| Formula | System | Method | Length of the Mo-H bond being cleaved [Å] | Order of the breaking molybdenum-hydrogen bond from Mayer analysis | Length of the Zn-C bond being cleaved [Å] | Order of the breaking zinc-carbon bond from Mayer analysis | Bond-forming Mo···C distance [Å] | Mayer bond order of the incipient Mo···C bond |
|---|---|---|---|---|---|---|---|---|
| the transition state of the gas-phase ligand exchange MoH2(EtCp)2 + Zn(C2H5)2 → MoH(C2H5)(EtCp)2 + ZnH(C2H5) | singlet path | ωB97X-D3(BJ) | 2.71 | 0.15 | 2.06 | 0.72 | 3.16 | 0.21 |